According to HSEsol, Li2InGaTe4 (space group I-4) (at 8 GPa) has a calculated bandgap of 2.29 eV. According to r2SCAN+rVV10, tetragonal ZrCo2Ge2 (space group I4/mmm) has a density of states within about 0.2 eV of the Fermi energy of 0.517 states/eV per atom. At the HSE06 level, 4H-SiC shows a calculated minimum direct band gap of 4.437 eV. In the lab, SiC (3C, F-43m) shows a smallest direct gap of 6.0 eV (298 K). According to GAM, NbFeIr6 (space group P-6m2) (remark: not the ground state) has a density of states within about 0.4 eV of the Fermi energy of 0.786 states/eV per atom, a spin polarisation near the Fermi level of 19.97 % and a maximum local spin moment of 3.175 Bohr magnetons. At the PBEsol level, orthorhombic Nb2CrCN2 (space group Immm) shows a polycrystalline shear wave velocity of 4.618 km/s and a ΘD (elastic) of 708.1 K. At the LDA level, PbSi7 (space group Cmm2) (remark: doubtful: it includes the strain energy of another functional's geometry) shows a ΔEf of 0.24 eV per atom. At the MS1 level, tetragonal Au3Ti2Ca (space group P4/mmm) shows a calculated bandgap of 0.00 eV. At the HSE06 level, cubic ZrK2TeO6 (space group Fm-3m) shows a calculated bandgap of 4.11 eV. According to r2SCAN, trigonal CuAsS (space group P-3m1) (-2.4% (10-10) biaxial strain, out-of-plane dimension fixed) has a lowest q = 0 optical phonon frequency ν_opt (minus sign if imaginary) of 53.14 1/cm. At the PBEsol level, orthorhombic Ga2Co3FeCr2C2 (space group Fmmm) shows a bulk elastic modulus of 210 GPa. According to HSE06, tetragonal AlGa3Ca (space group I4mm) (external pressure of 2 GPa) has a density of states within about 0.2 eV of the Fermi energy of 0.156 states/eV per atom. At the r2SCAN level, hexagonal MoZnN2 (space group P63/mmc) shows an average electron effective mass of 0.53 m0. At the r2SCAN+D3(BJ) level, trigonal ordered Ba0.5Sr0.5CdOS (space group P3m1) (remark: without LO-TO splitting) shows a top zone-centre optical mode of 537 1/cm. According to PBEsol, monoclinic Al3Ga2BN2As4 (space group Cm) has an average B nearest-neighbor distance of 1.522 Å and an average Al nearest-neighbor distance of 2.186 Å. According to HSE06, rhombohedral Bi2YLa (space group R-3m) has a lowest q = 0 optical phonon frequency ν_opt (minus sign if imaginary) of 83.76 1/cm. At the HISS level, tetragonal PdTi2Zr (space group P4/mmm) shows a density of states within about 0.2 eV of the Fermi energy of 0.883 states/eV per atom and an average electron speed at the Fermi level of 3.347 10⁵ m/s.